Within PBEsol+U, CrGaF6 (P3) is found to have a total magnetic moment per atom of 0.38 μ_B/atom.

Ni5Cu (P-6m2) was studied in BLYP, where its total magnetic moment per atom equals 0.48 μ_B/atom.

HfMnIrRh (F-43m) was studied in DFT (PBEsol), where its total magnetic moment per atom equals 1.19 μ_B/atom.

In4MnPd5 (P4/mmm) was studied in HSE06 hybrid DFT (remark: not the ground state), where its total magnetic moment per atom equals 0.48 μ_B/atom.

Within HSE06 hybrid DFT, LaNiO2 (P4/mmm) (+0.8% [001] uniaxial strain) is found to have a total magnetic moment per atom of 0.24 μ_B/atom.

Ca2RuAgO6 (R3) was studied in HSE06 hybrid DFT, where its total magnetic moment per atom equals 0.10 μ_B/atom.

Nb5MoCo4 (P4/mmm) (using the Nb5MoRu4 cell parameters) was studied in r2SCAN meta-GGA (remark: doubtful: the cells may be in different spin or electronic states, so their differences needn't come from the stated change), where its total magnetic moment per atom equals 0.72 μ_B/atom.

K2Li2RhO4 (C2/m) was studied in r2SCAN meta-GGA, where its total magnetic moment per atom equals 0.11 μ_B/atom.

Within r2SCAN meta-GGA, Fe4Pd3Ni (I4/mmm) is found to have a total magnetic moment per atom of 1.72 μ_B/atom.

Within r2SCAN meta-GGA, Ca2MnS3 (C2/m) (at 6 gigapascals) is found to have a total magnetic moment per atom of 0.00 μ_B/atom.

Within rev-vdW-DF2+U, C10H24Cu2N4O8 (P-1) (at 1 gigapascals) (remark: not the ground state) is found to have a total magnetic moment per atom of 0.04 μ_B/atom.

Co5Ga3 (Cmmm) was studied in DFT (PBEsol), where its total magnetic moment per atom equals 0.48 μ_B/atom.